Simulation summary

According to HSE, Tm-substituted polar orthorhombic Hf0.5Zr0.5O2 with Tm on 12.5% of cation sites and 3.12% of the O sites vacant to compensate it (stress-free, one Hf14Zr14Tm4O62 SQS, monodomain, 1 = long axis, 3 = polarization direction with fluorite as the nonpolar reference) (remark: not checked against measurements) has a stiffness matrix element C44 of 75 GPa, a stiffness matrix element C55 of 58 GPa and a stiffness matrix element C66 of 97 GPa.
At the rev-vdW-DF2 with spin-orbit coupling level, SnSSe/ZrSe2 heterobilayer (top/bottom) in AbC/AcB stacking, upper layer Se-Sn-S bottom to top (stacking written from the bottom layer up, anion sites capitalized, lattice mismatch fully accommodated by strain) (remark: not checked against measurements) shows a valence band edge Ev at the zone centre relative to the vacuum above the top surface of -5.851 eV, a layer-projected weight of the valence band maximum (VBM) on layer 1 from the bottom of 98 %, a layer-projected weight of the valence band maximum (VBM) on layer 2 from the bottom of 2 %, an E_CBM at M w.r.t. the vacuum above the top surface of -5.657 eV, a fraction of the CBM state localized on layer 1 from the bottom of 4 % and a fraction of the CBM state localized on layer 2 from the bottom of 96 %.
At the optB88-vdW//rev-vdW-DF2 level, the reaction Al(CH3)3* → Al(CH3)2* + CH3* on Al-terminated RuAl(100) precovered with 2.5 (EtCp) per nm² (in-plane cell area 1.61 nm²) (remark: this method puts whole depositions too far uphill; the layer rearranges into a higher form than its reference, and a lower one may exist; an adsorbed state may be short-lived; the search may have missed a lower arrangement of the layer) shows a reaction energy relative to isolated adsorbed species, without coadsorbate interactions of 0.60 eV.
According to ωB97M-V//r2SCAN+rVV10, the reaction Sn(HCOO)4* → Sn vacancy + Sn(HCOO)4(g) at a top Sn atom (originally bonded to 6 F) on SnF4(001) (surface area of 1.65 nm² per cell) (remark: not checked against measurements; a state may be metastable) has an E_des of the etch product of 3.99 eV.
According to r²SCAN, a V_As–F complex near the Al2O3/cation-terminated In0.5Ga0.5As(001) interface (In0.5Ga0.5As side, 2.0 Å from interface 1, i.e. the upper (001) face of In0.5Ga0.5As with cation termination meeting Al2O3) (remark: one site in one model; one charge is only metastable; the same calculation in HSE06 missed its lab check) has a defect transition level (+2/0) above EV of In0.5Ga0.5As of -0.05 eV, a defect transition level (0/-1) above EV of In0.5Ga0.5As of 1.05 eV, a defect transition level (0/-2) above EV of In0.5Ga0.5As of 0.86 eV and a defect transition level (-1/-2) above EV of In0.5Ga0.5As of 0.67 eV.
According to LAK on r2SCAN geometries, a Ga atom (bonded to 4 O; 3.54 Å from the defect) at interstitial H (charge -1; as a hydroxyl; nearest metals Zn at 2.4 Å, Ga at 2.4 Å, Ga at 2.4 Å, Zn at 2.5 Å and Ga at 2.6 Å) in Ga-Zn-O in the amorphous phase (Ga:Zn at. ratio 2:1) (remark: such values missed their lab check; a learned potential made the glass; metals trap two of the electrons; includes a lasting rearrangement of the glass; the sign means little, as η is near 1) has a quadrupole interaction constant C_Q of the ⁷¹Ga nucleus of 13.9 MHz.
According to ωB97M-V/C-PCM//B3LYP-D4, the aqueous oxidation of the Ge-H bond of Ge(GeH3)3-H (a cluster model of germanium) by H2O2 with NH3 (3 further explicit waters, etchant at 1 mol/L, its parts already together, one-step oxidation) (remark: this method missed its lab check) has a ΔGRC relative to isolated reactants (T = 25 °C) of 41.7 kJ/mol and a Gibbs energy ΔG of the post-reactive complex relative to the reactants at infinite separation (25 °C) of -315.7 kJ/mol.
According to HSE06-D3(BJ) on r2SCAN+rVV10 geometries, an antiparallel bilayer of GaSe-type AlSe on SnS2 in AbC CbbC stacking (stacking written from the bottom layer up, anion sites capitalized, lattice mismatch fully accommodated by strain) (remark: not checked against measurements) has a ΔV (top vacuum − bottom vacuum) of -1.3 mV.
At the ωB97M-V//ωB97X-D3(BJ) level, the gas-phase dissociative electron attachment e⁻ + MnCp(CO)(CNMe) → MnCp(CO)⁻ + CNMe (CNMe: methyl isocyanide) (remark: not checked against measurements; a ground state's spin is unsure; spin-contaminated) shows a thermochemical threshold Eth(0 K) of 0.54 eV.
At the HSE06-D3(BJ)//r2SCAN+rVV10 with a CCSD(T) cluster correction level, the reaction O-SnCl3* + NH3 → O-SnCl2(NH2)* + HCl (co-reactant's ligand exchange; following O-H* + SnCl4 → O-SnCl3* + HCl; the grafted Sn is bonded to one O of the surface) on α-cristobalite SiO2(101) with 4.9 single silanols per nm² (1.63 nm² cell) (remark: not checked against measurements) shows a ΔE_ads of the pre-reaction complex (negative when bound) of -1.30 eV, a final-state energy with the by-product desorbed, referenced to the isolated reactants of 0.45 eV, a ΔE_rxn from separated reactants to products still adsorbed on the surface of 0.04 eV and a ΔE for desorption of the volatile product of 0.40 eV.
According to rev-vdW-DF2 on r2SCAN+rVV10 geometries, the reaction Se-Se + HBr → Se-Br + H-Se of one molecule with one Se-Se bond in GeSe2 (amorphous) (at one 2.36 Å bond picked as typical, with the attacked Se bonded to 1 Ge and 1 Se, and the leaving Se to 1 Se and 1 Ge at an angle of 101° to the bond) (remark: barely checked against measurements; a learned potential made the glass; other bonds change too; probably about 0.2 eV too low, to judge by coupled cluster on molecules) has a TS energy (relative to the isolated molecule and bare glass) of 0.75 eV and a barrier to reaction from the molecule's energetically most favourable state beside the bond of 1.03 eV.
According to HSE, a nitrogen-on-boron antisite defect in c-BN (charge +1, spin 1/2, about C3v symmetry, nucleus: B with 4 N at 1.55 to 1.57 Å, 3.79 Å from the atom with the most spin, mean of 3 alike) (remark: in a test radical the isotropic part was over 25% off the all-electron value) has an isotropic ¹¹B hyperfine coupling constant of 3.47 MHz and an axial part b of the boron-11 hyperfine tensor (where A∥ = a + 2b) of 0.71 MHz.
According to rev-vdW-DF2, Zr(CH3O)(MeCp)2(CH2) adsorbed on Al-terminated D023-ZrAl3(110) has a d(C–O) in the adsorbate of 1.43 angstrom.
According to ωB97M-V//ωB97X-D3(BJ), the gas-phase dissociative ionization e⁻ + SnCl3(NMe2) → SnCl3 + NMe2⁺ (rearranged) + 2 e⁻ (remark: not checked against measurements) has a thermochemical threshold Eth(0 K) of 8.23 eV.
At the r²SCAN level, arsenic incorporated on the silicon sublattice adjacent to a nitrogen interstitial in 4H-SiC (4H, q = +1, C1 defect symmetry) shows a d(N–C) at the defect of 1.352 angstrom and a total spin magnetic moment of 1 μ_B.
According to rev-vdW-DF2//r2SCAN+rVV10, the reaction SiH4 → SiH3* + H* (dissociative adsorption) on bare Ta(110) (1.23 nm² cell) (remark: not checked against measurements) has an energy of reaction from isolated reactants to product, at the best site identified of -2.79 eV.